C15H8FNO2 in P-1 was studied in r2SCAN+rVV10 shifted to the HSE06 gap, where its refractive index at 589 nm (at 45° from b) equals 1.50, its refractive index at 589 nm (at 34° from a) equals 2.10 and its refractive index at 589 nm (at 16° from c) equals 2.46.

Within r2SCAN shifted to the HSE06 gap, ordered Cd0.5Zn0.5O in Cm is found to have a refractive index at 589 nm (nearly perpendicular to the ab plane) of 2.28, a refractive index at 589 nm (at 7° from a) of 2.39 and a refractive index at 589 nm (along b) of 2.45.

Within r2SCAN shifted to the HSE06 gap, PdSnF6 in P-31c is found to have a refractive index at 589 nm (across c) of 1.57 and a refractive index at 589 nm (along c) of 1.61.

Within r2SCAN shifted to the HSE06 gap, Rb3Ca2PaO6 in C2/m is found to have a refractive index at 589 nm (perpendicular to the ab plane) of 1.78, a refractive index at 589 nm (along b) of 1.82 and a refractive index at 589 nm (along a) of 1.82.

CsSbO3 in R-3 was studied in r2SCAN+rVV10 shifted to the HSE06 gap, where its refractive index at 589 nm (across c) equals 1.82 and its refractive index at 589 nm (along c) equals 1.80.

Within r2SCAN shifted to the HSE06 gap, Na2Cu(SeO4)2 in P-1 is found to have a refractive index at 589 nm (at 26° from c) of 1.59, a refractive index at 589 nm (at 17° from a) of 1.68 and a refractive index at 589 nm (at 34° from b) of 1.69.

Within r2SCAN+rVV10 shifted to the HSE06 gap, Ba6Zn6ZrS14 in I4/mcm is found to have a refractive index at 589 nm (across c) of 2.44 and a refractive index at 589 nm (along c) of 2.52.

Within r2SCAN shifted to the HSE06 gap, Y2MgGeO6 in R-3 is found to have a refractive index at 589 nm (across c) of 1.98 and a refractive index at 589 nm (along c) of 1.93.

Within r2SCAN shifted to the HSE06 gap, NaBaZr2F11 in I4_1/a is found to have a refractive index at 589 nm (across c) of 1.55 and a refractive index at 589 nm (along c) of 1.57.

Within r2SCAN+rVV10 shifted to the HSE06 gap, Rb2HgI2F2 in I4/mmm is found to have a refractive index at 589 nm (across c) of 1.83 and a refractive index at 589 nm (along c) of 2.16.

Na3Np2TaN6 in C2/m was studied in r2SCAN shifted to the HSE06 gap, where its refractive index at 589 nm (at 13° from c) equals 2.34, its refractive index at 589 nm (at 38° from a) equals 2.62 and its refractive index at 589 nm (at 19° from b) equals 2.87.

RbGdTe4 in P4/nbm was studied in r2SCAN+rVV10 shifted to the HSE06 gap, where its refractive index at 589 nm (across c) equals 4.46 and its refractive index at 589 nm (along c) equals 2.53.

Pb2InBr5 in P2_1/c was studied in r2SCAN shifted to the HSE06 gap with spin–orbit coupling, where its refractive index at 589 nm (along c) equals 2.66, its refractive index at 589 nm (along b) equals 2.67 and its refractive index at 589 nm (along a) equals 2.75.

Within r2SCAN shifted to the HSE06 gap, CuIrSiS4 in Imma is found to have a refractive index at 589 nm (along a) of 3.47, a refractive index at 589 nm (along b) of 3.45 and a refractive index at 589 nm (along c) of 3.42.

Within r2SCAN shifted to the HSE06 gap with spin–orbit coupling, RbPbLaCl6 in P-31c is found to have a refractive index at 589 nm (across c) of 1.77 and a refractive index at 589 nm (along c) of 1.71.

Experiment gives MgSiO3 (clinoenstatite) a refractive index of 1.66 (at 589 nm, single value). Experiment gives MgSiO3 (phase not stated) a refractive index of 1.65 (at 589 nm). MgSiO3 post-perovskite in Cmcm was studied in r2SCAN shifted to the HSE06 gap, where its refractive index at 589 nm (along a) equals 1.78, its refractive index at 589 nm (along b) equals 1.76 and its refractive index at 589 nm (along c) equals 1.74.

VO(AsO4) in P2_1/c was studied in r2SCAN shifted to the HSE06 gap, where its refractive index at 589 nm (along b) equals 2.07, its refractive index at 589 nm (nearly perpendicular to the ab plane) equals 2.10 and its refractive index at 589 nm (at 9° from a) equals 2.14.

Within r2SCAN+rVV10 shifted to the HSE06 gap, Rb3TbEr2S6 in C2/m is found to have a refractive index at 589 nm (perpendicular to the ab plane) of 2.17, a refractive index at 589 nm (along b) of 2.28 and a refractive index at 589 nm (along a) of 2.28.

Within r2SCAN+rVV10 shifted to the HSE06 gap, InAlSnF6 in Cm is found to have a refractive index at 589 nm (at 19° from c) of 1.81, a refractive index at 589 nm (at 6° from b) of 1.81 and a refractive index at 589 nm (at 18° from a) of 1.87.

Sr3MgRe2N6 in P-3m1 was studied in r2SCAN shifted to the HSE06 gap, where its refractive index at 589 nm (across c) equals 2.57 and its refractive index at 589 nm (along c) equals 2.45.

Ba3In2(HPO3)6 in R-3 was studied in r2SCAN shifted to the HSE06 gap, where its refractive index at 589 nm (across c) equals 1.64 and its refractive index at 589 nm (along c) equals 1.63.

Within r2SCAN shifted to the HSE06 gap, RbNp(SO4)2 in P2_1/c is found to have a refractive index at 589 nm (at 23° from c) of 1.65, a refractive index at 589 nm (at 47° from a) of 1.67 and a refractive index at 589 nm (along b) of 1.67.

As measured, CaTiO3 (Pnma) has a refractive index of 2.35 (at 589 nm). As measured, CaTiO3 (perovskite, orthorhombic, Pnma) has a refractive index of 2.38 (at 589 nm). CaTiO3 in R-3 was studied in r2SCAN shifted to the HSE06 gap, where its refractive index at 589 nm (across c) equals 2.12 and its refractive index at 589 nm (along c) equals 1.99.

CaPt3O6 in Cmmm was studied in r2SCAN shifted to the HSE06 gap, where its refractive index at 589 nm (along a) equals 3.33, its refractive index at 589 nm (along b) equals 3.54 and its refractive index at 589 nm (along c) equals 3.41.

Tl2LaPuSe4 in P2/m was studied in r2SCAN+rVV10 shifted to the HSE06 gap, where its refractive index at 589 nm (nearly perpendicular to the ab plane) equals 2.69, its refractive index at 589 nm (at 6° from a) equals 2.76 and its refractive index at 589 nm (along b) equals 2.85.

RbKTeO4 in Ama2 was studied in r2SCAN shifted to the HSE06 gap, where its refractive index at 589 nm (along a) equals 1.64, its refractive index at 589 nm (along b) equals 1.65 and its refractive index at 589 nm (along c) equals 1.64.

Within r2SCAN+rVV10 shifted to the HSE06 gap, C8H20BiCuI5N in P-1 is found to have a refractive index at 589 nm (nearly perpendicular to the ac plane) of 2.08, a refractive index at 589 nm (nearly perpendicular to the ab plane) of 2.10 and a refractive index at 589 nm (at 8° from a) of 2.19.

Within r2SCAN+rVV10 shifted to the HSE06 gap, PbSc2Se4 in Pnma is found to have a refractive index at 589 nm (along a) of 3.41, a refractive index at 589 nm (along b) of 3.44 and a refractive index at 589 nm (along c) of 3.49.

Within r2SCAN shifted to the HSE06 gap, Ca2AgNpO6 in C2/m is found to have a refractive index at 589 nm (at 9° from c) of 2.81, a refractive index at 589 nm (nearly perpendicular to the ac plane) of 2.33 and a refractive index at 589 nm (perpendicular to the bc plane) of 2.11.

Within r2SCAN+U shifted to the HSE06 gap, Na3Cr3TiO8 in R-3m is found to have a refractive index at 589 nm (across c) of 2.08 and a refractive index at 589 nm (along c) of 1.87.

RbTl2Zn2F7 in I4/mmm was studied in r2SCAN shifted to the HSE06 gap, where its refractive index at 589 nm (across c) equals 1.78 and its refractive index at 589 nm (along c) equals 1.77.

ordered Rb1.5K0.5USe3 in C2/m was studied in r2SCAN+rVV10 shifted to the HSE06 gap, where its refractive index at 589 nm (at 15° from c) equals 2.09, its refractive index at 589 nm (at 32° from a) equals 2.30 and its refractive index at 589 nm (along b) equals 2.33.